Computed values

crystal & case & functional & remark & result \\
\hline
an isolated pair of neutral Al and Hf atoms & lowest electronic state found, relative to the separate atoms & scalar-relativistic PBE0 & not checked against measurements; lacks spin-orbit coupling, which matters here & pair potential V(r) at r = 1.5 Å 14.08 eV; pair potential V(r) at r = 1.6 Å 9.309 eV; pair potential V(r) at r = 1.8 Å 3.754 eV; pair potential V(r) at r = 2 Å 1.075 eV; pair potential V(r) at r = 2.2 Å -0.668 eV; pair potential V(r) at r = 2.4 Å -1.550 eV \\
pair of neutral Ni and Pb atoms in vacuum & lowest-lying state found, measured from the free-atom dissociation limit & scalar-relativistic MP2 & not checked against measurements; lacks spin-orbit coupling, which matters here & pair potential V(r) at r = 1 Å 192.1 eV; pair potential V(r) at r = 1.1 Å 120.9 eV \\
an isolated pair of neutral Se and W atoms & lowest electronic state found, relative to the separate atoms & scalar-relativistic LDA & not checked against measurements; lacks spin-orbit coupling, which matters here & pair potential V(r) at r = 1.6 Å 6.922 eV; pair potential V(r) at r = 1.8 Å -1.852 eV; pair potential V(r) at r = 2 Å -4.945 eV; pair potential V(r) at r = 2.2 Å -5.455 eV \\
pair of neutral Fe and In atoms in vacuum & lowest-lying state found, measured from the free-atom dissociation limit & scalar-relativistic r²SCAN & not checked against measurements & pair potential V(r) at r = 0.3 Å 8110.3 eV; pair potential V(r) at r = 0.35 Å 5462.7 eV; pair potential V(r) at r = 0.4 Å 3809.6 eV; pair potential V(r) at r = 0.45 Å 2748.4 eV; pair potential V(r) at r = 0.5 Å 2012.0 eV; pair potential V(r) at r = 0.6 Å 1066.4 eV \\
pair of neutral Nb and Tl atoms in vacuum & lowest-lying state found, measured from the free-atom dissociation limit & scalar-relativistic LDA & not checked against measurements & pair potential V(r) at r = 0.35 Å 11068.3 eV; pair potential V(r) at r = 0.4 Å 7614.0 eV; pair potential V(r) at r = 0.45 Å 5318.6 eV; pair potential V(r) at r = 0.5 Å 3797.6 eV; pair potential V(r) at r = 0.6 Å 2086.9 eV; pair potential V(r) at r = 0.7 Å 1219.8 eV \\
an isolated pair of neutral Al and La atoms & lowest electronic state found, relative to the separate atoms & scalar-relativistic LDA & not checked against measurements & pair potential V(r) at r = 0.6 Å 769.3 eV; pair potential V(r) at r = 0.7 Å 461.9 eV; pair potential V(r) at r = 0.8 Å 287.3 eV; pair potential V(r) at r = 0.9 Å 189.0 eV; pair potential V(r) at r = 1 Å 131.1 eV; pair potential V(r) at r = 1.1 Å 93.30 eV \\
pair of neutral K and Zn atoms in vacuum & lowest-lying state found, measured from the free-atom dissociation limit & scalar-relativistic LDA & not checked against measurements & pair potential V(r) at r = 3 Å -0.100 eV; pair potential V(r) at r = 3.25 Å -0.188 eV \\
an isolated pair of neutral Al and Os atoms & lowest electronic state found, relative to the separate atoms & scalar-relativistic LDA & not checked against measurements & pair potential V(r) at r = 0.25 Å 9262.9 eV; pair potential V(r) at r = 0.3 Å 5898.8 eV; pair potential V(r) at r = 0.35 Å 3951.7 eV; pair potential V(r) at r = 0.4 Å 2751.0 eV; pair potential V(r) at r = 0.45 Å 1959.7 eV; pair potential V(r) at r = 0.5 Å 1415.2 eV \\